Simulation summary

Compound  Symmetry  Case  Method  Remark  Result
α-cristobalite SiO2(101) with 4.9 single silanols per nm²  -  surface O atom (bonded to H and Si, and to Ga of the adsorbate; donating an H bond to O; 0.1 Å below the adsorbate-free surface's top heavy atom) beside the adsorbed product of the step O-GaEt2* → O-GaHEt* + CH2=CH2 (earlier: GaEt3 binds at O-H and loses Et as C2H6), coverage 0.61 per nm²  r2SCAN ΔSCF on r2SCAN+rVV10 geometries  its lab check passed, but had no case like this; the product may have lower forms  E$_{B}$(O 1s) (adsorbate-free surface E$_{vac}$ = 0, calibrated to one experimental line) 539.34 eV; O 1s BE shift from the substrate signal 1.37 eV; initial-state contribution to the substrate-referenced oxygen 1s binding-energy shift 1.21 eV; final-state relaxation term in BE(O 1s) − BE(substrate O 1s) 0.16 eV
the reaction CH2CHCH2* → CH2CHCH* + H* on Al/Rh-terminated RhAl(110) precovered with 5.9 AlCl per nm²  -  1.01 nm² cell  harmonic transition-state theory on rev-vdW-DF2  this method missed its lab check on clean surfaces' barriers; an adsorbed state may be short-lived; a lower path, on which other bonds change too, may exist; only an estimate, as no saddle converged  decadic logarithm of the forward rate coefficient in s⁻¹ at 200 °C -1.4; decadic logarithm of the forward rate coefficient in s⁻¹ at 300 °C 1.3; decadic logarithm of the forward rate coefficient in s⁻¹ at 400 °C 3.1; log10 of the reverse rate constant in s⁻¹ at 300 °C, per site at unit coverages 9.7
Co at the Σ3 (112)[1-10] symmetric tilt grain boundary in fcc Rh  -  one solute atom per 0.71 nm²  DFT (r2SCAN)  not checked against measurements  free-surface segregation energy, ΔE$_{seg}$^FS, relative to substitutional solute in bulk Rh, with the solute where cleavage leaves it (negative = segregation favored) -0.23 eV
amorphous In-Ga-Zn-O (In:Ga:Zn = 2:3:1)  -  Zn atom (bonded to 4 O; 2.52 Å from the defect) at interstitial H (charge +1; as a hydroxyl; nearest metals Ga at 2.3 Å, Zn at 2.5 Å, In at 2.6 Å, Ga at 3.0 Å and In at 3.2 Å)  DFT (r2SCAN)  not checked against measurements; a learned potential made the glass; without the cell's charged background, about 0.2 eV higher per unit of positive charge; with the core hole its sign may differ  initial-state zinc 1s core-electron binding energy minus its mean value in the film without defects -0.04 eV; initial-state Zn 1s core-level binding energy shift relative to the same atom in the defect-free structure 0.03 eV
gaseous Cu(dmap)2  -  name: bis(1-dimethylamino-2-propoxo)copper  G0W0@ωB97X-D3(BJ)//ωB97X-D3(BJ)  not checked against measurements  ionisation energy of occupied level 37, counted from the highest, degenerate levels grouped 14.3 eV; ionisation energy of occupied level 38, counted from the highest, degenerate levels grouped 14.9 eV; ionisation energy of occupied level 39, counted from the highest, degenerate levels grouped 15.2 eV; ionisation energy of occupied level 40, counted from the highest, degenerate levels grouped 15.3 eV; ionisation energy of occupied level 41, counted from the highest, degenerate levels grouped 15.8 eV; ionisation energy of occupied level 42, counted from the highest, degenerate levels grouped 15.9 eV
clean W(110) surface after addition of 14.2 F/nm²  -  recoil ejection of F from the surface, outward normal impulse on an outermost fluorine atom bound to the surface via 2 tungsten neighbors, recoil energy 5.66 eV, one trajectory in a 0.85 nm² simulation cell at 0 K  r2SCAN molecular dynamics  -  site-projected magnetic moment of the F (atomic spheres) at 7.38 fs 0.00 μB; site-projected magnetic moment of the F (atomic spheres) at 16.2 fs 0.00 μB; site-projected magnetic moment of the F (atomic spheres) at 25.38 fs 0.00 μB; site-projected magnetic moment of the F (atomic spheres) at 39.2 fs 0.43 μB; site-projected magnetic moment of the F (atomic spheres) at 55.61 fs 0.50 μB
bilayer of PtSSe (Se-Pt-S from the bottom) on GaS sliding from AbbA BaC to AbbA CbA stacking  -  registry given bottom first, anions in caps, strained to a shared lattice constant a  optB86b-vdW  not checked against measurements  lattice constant a 3.608 Å; change in electrostatic potential difference across the slab (vacuum above minus vacuum below) -63.9 mV; half the magnitude of the change in 2D out-of-plane polarization on switching 0.283 pC/m
amorphous In-Ga-Zn oxide (In:Ga:Zn = 1:3:2)  -  O atom (bonded to 1 In and 2 Ga at 1.87 to 2.09 Å), defect-free, quenched sample 8  HSE06 on r2SCAN geometries  such values missed their lab check; a learned potential made the glass  ¹⁷O C_Q 5.93 MHz
β-carborundum  -  Sn incorporated on the C sublattice (Sn$_\text{C}$), defect conc. 1E20/cm3, q = +3, 3 unpaired e⁻, excl. free-carrier scattering  r2SCAN + T-matrix and Boltzmann transport  this method missed its lab check on dopants that give free carriers; the defect's scattering is probably a little low; leaves out scattering by the defect's spin or reorientation  average inverse relaxation time for phonon-defect scattering at 2 THz (force-constant change ΔK only) 0.29 ns⁻¹; average inverse relaxation time for phonon-defect scattering at 3 THz (force-constant change ΔK only) 1.5 ns⁻¹; average inverse relaxation time for phonon-defect scattering at 4 THz (force-constant change ΔK only) 5.7 ns⁻¹; average inverse relaxation time for phonon-defect scattering at 6 THz (force-constant change ΔK only) 190 ns⁻¹; average inverse relaxation time for phonon-defect scattering at 8 THz (force-constant change ΔK only) 170 ns⁻¹; average inverse relaxation time for phonon-defect scattering at 12 THz (force-constant change ΔK only) 130 ns⁻¹
RuO2  P42/mnm  B trapped at a vacancy of O, B next to 4 O  r2SCAN+rVV10 on rescaled r2SCAN geometries  not checked against measurements; run without spin, though r2SCAN would give the crystal moments  binding energy of interstitial boron to the vacancy excluding ZPE (positive for attraction) 0.15 eV; vacancy trap binding energy for the boron interstitial (attraction positive, r2SCAN ZPVE included) 0.15 eV
isolated Mn_ad on Ir(111) (biaxial tension, ε = 1.5%)  -  -  DFT-PBEsol  the same calculation in r2SCAN+rVV10 missed its lab check on metal adatoms  adsorption energy relative to the free atom (negative = bound) -4.288 eV
a bilayer of PtSSe (Se-Pt-S from the bottom) on H-MoTe2 in AbA BaC stacking  -  sites lettered from the bottom, anions in capitals, strained to a common lattice  r2SCAN+rVV10  not checked against measurements  VBM energy at K with the top-side vacuum level set to zero -5.970 eV; contribution of layer 1 from the bottom to the valence band maximum 99 %; contribution of layer 2 from the bottom to the valence band maximum 1 %; CBM energy at 0.73 of the distance from Γ to K, referenced to the top-surface vacuum level -4.972 eV; contribution of layer 1 from the bottom to the conduction band minimum 10 %; contribution of layer 2 from the bottom to the conduction band minimum 90 %